DFT results

Crystal	Symmetry	System	Functional	Calculated energy gap [eV]
Mg6Pd2Zn	P-3m1	(11-20) surface, 9.2 Å film	HISS	0.00